DFT results

| Compound | System | Theory | Remark | Au 4f XPS chemical shift vs. Au on the In site (q = 0) [eV] |
|---|---|---|---|---|
| bixbyite indium(III) oxide | substitutional Au on the In site, charge +2, on the In site with 6 O at 2.18 Å, atom: Au with 6 O at 2.03 Å, part of the defect | PBEsol ΔSCF on r2SCAN geometries | such values missed their lab check, which had only other elements; the frozen core may make Au's shifts too large; less sure, as charge may have moved towards the hole | 2.70 |